Computed values

| Formula | Space group | System | Method | Remark | Surface formation energy [J/m^2] |
|---|---|---|---|---|---|
| trigonal At2 Zn1(0001) slab | P3̄m1 | - | r2SCAN | - | 0.03 |
| senarmontite (antimony(III) oxide) | - | (551)-oriented surface | r2SCAN | - | 0.11 |
| Fe4Be3Si | I4/mcm | (110) surface | PBEsol | - | 2.68 |
| rhombohedral In1 Sb1 Sn3(0001) slab | R3̄m | - | r2SCAN+rVV10 | - | 0.72 |
| TcMn2Os | P4/mmm | (111) surface | r2SCAN | - | 2.64 |
| tetragonal manganese orthosilicate(112) slab | I4̄2d | - | r2SCAN | perhaps lowered by a distortion | 1.25 |
| rhombohedral La1 Mo1 N3(112̄6) slab | R3c | - | r2SCAN | may be polar | 1.41 |
| Cs5CI4 | P-1 | (21-1) surface | r2SCAN | - | 0.13 |
| cubic Ge1 Nb6 V1(221) slab | Pm3̄ | - | r2SCAN | - | 2.37 |
| Heusler Co₂FeGa(110) slab | - | - | r2SCAN | - | 2.23 |
| tetragonal C1 Os3 Zr5(111) slab | P4/mmm | - | r2SCAN | - | 2.23 |
| NaBa2IrO6 | Fm-3m | (110) surface | r2SCAN | - | 0.74 |
| trigonal Hf8 N7(112̄0) slab | P3̄m1 | - | r2SCAN | - | 2.52 |
| tetragonal Mn6 Nb1 V2(109) slab | I4/mmm | - | r2SCAN | - | 1.93 |
| ScFe2 | Fd-3m | (331) surface | r2SCAN | - | 2.10 |
| tetragonal Nb1 Se4(110) slab | P4/mcc | - | r2SCAN | - | 0.03 |